Computed values

DFT-HSE06 gives substitutional Cu on the Hf site in m-HfO₂ (charge -1, spin 1, about C1 symmetry, nucleus: O with 1 Cu at 1.95 Å and 2 Hf at 2.05 to 2.06 Å, 1.95 Å from the atom with the most spin) (remark: the ground state is unsure) a ¹⁷O hyperfine coupling (Axx + Ayy + Azz)/3 of -29.8 MHz, an A_dip(¹⁷O) (A∥ = A_iso + 2A_dip) of -24.9 MHz, a CQ(¹⁷O) of -5.90 MHz, an electric field gradient asymmetry parameter of 0.42, a Voronoi spin population of the atom of 0.294 electrons and an integrated s spin density inside the atomic PAW sphere of 0.009 electrons.
harmonic transition-state theory on r²SCAN+rVV10//rev-vdW-DF2 predicts that Ta(CH₃O)₃(NH₃)(ads) → Ta(CH₃O)₃(NH₂)(ads) + H(ads) on ε-TaN(101̄1) (N termination) (remark: the same calculation in rev-vdW-DF2 missed its lab check on barriers) has a log10(kf/s⁻¹) at 200 °C of 10.7, a log10(kf/s⁻¹) at 300 °C of 11.3, a log10(kf/s⁻¹) at 400 °C of 11.8 and a log10 of the reverse reaction rate per site in s⁻¹ at unit coverages and 300 °C of -6.1.
transition-state theory on r²SCAN+rVV10 gives the reaction C2H3O2* + NH3 → AcOH + NH2* at a full inhibitor layer of acetic acid (bound by AcOH → C2H3O2* + ½ H2; 7.6 per nm²) on bare Ru(0001) (1.57 nm² cell, gas at 10 Pa) (remark: this method missed its lab check on layers' densities and losses; includes a rearrangement of the surface) an Arrhenius activation energy at 250 °C, relative to the adsorbed state of 1.35 eV, a base-10 logarithm of the Arrhenius A factor for reaction from the adsorbed precursor state in s⁻¹ at 250 °C of 13.9 and a decadic logarithm of the rate coefficient in s⁻¹ for reaction out of the adsorbed state at 250 °C of 0.8.
transition-state theory on rev-vdW-DF2//r²SCAN+rVV10 predicts that the reaction N-H* + Mo(NtBu)2(NMe2)2 → N-Mo(NtBu)2(NMe2)* + HNMe2 (Mo(NtBu)2(NMe2)2 = bis(tert-butylimido)bis(dimethylamido)molybdenum) at a full inhibitor layer of acetic acid (bound by AcOH + NH2* → C2H3O2* + NH3; 4.3 per nm²) on a-Si₃N₄ with an areal density of 4.3 per nm² for NH₂ and 4.3 per nm² for NH (at a gas pressure of 10 Pa, in a 1.16 nm² simulation cell) (remark: not checked against measurements; an unconfirmed saddle; crowded by its periodic images; its edge-sharing tetrahedra may be unusually reactive; one patch of a glass that a learned potential made; the slab has a lower form; with estimated vibrations) has a log10 of the net rate per site in s⁻¹ at 150 °C, for this reaction in the absence of competing ones of -23.7, a log10 of the net rate per site in s⁻¹ at 250 °C, for this reaction in the absence of competing ones of -20.2 and a log10 of the net rate per site in s⁻¹ at 350 °C, for this reaction in the absence of competing ones of -17.8.
transition-state theory on rev-vdW-DF2//r²SCAN+rVV10 gives the reaction 2 N (adatoms) → N2(g) (desorption of a group V dimer) at two adatoms in neighbouring hollows (bare N and bare N) on clean GaN(0001) with N adatoms (not counting the cost of moving one adatom there from the 2×2 pattern, 1.05 nm² cell) (remark: not checked against measurements; a spin crossing wasn't calculated; its electronic state is in doubt) a log₁₀ of the first-order rate constant for barrier crossing at 700 °C, in s⁻¹ of 1.9, a log₁₀ of the first-order rate constant for barrier crossing at 900 °C, in s⁻¹ of 3.9 and a log₁₀ of the first-order rate constant for barrier crossing at 1100 °C, in s⁻¹ of 5.4.
CCSD(T)//ωB97X-D3(BJ) gives the gas-phase dissociation Rh(SiH3)(CO) → Rh(CO) + SiH3 (remark: not checked against measurements; some of this molecule's thresholds have a large triples correction) a bond strength (BDE, 0 K) of 2.98 eV.
DFT-r2SCAN predicts that (Li, Nb) co-doped layered hexagonal GaN with 8.33% Li and 8.33% Nb on the cation sites, layers held flat (stress-free, Ga₄₀Li₄Nb₄N₄₈ SQS supercell, one configuration) (remark: not checked against measurements) has a unit-cell dimension a of 3.333 Å and a c of 4.700 Å.
DFT (LDA) gives a parallel bilayer of H-MoTe2 in AbA AbA stacking (P⊥ = 8 GPa, sites bottom → top, anions uppercase) (remark: not checked against measurements) a relative stacking enthalpy (AbA BcB set to zero) of 478.47 meV per unit cell and a perpendicular distance between facing atomic planes of neighbouring layers of 3.518 Å.